KSnClI2 (P4/mmm), at 4 GPa
functional: PBE+D3(BJ)
volume: 36.1 Å3/atom

Ga2Al2P3As (Amm2)
functional: SCAN
volume: 21.0 Å3/atom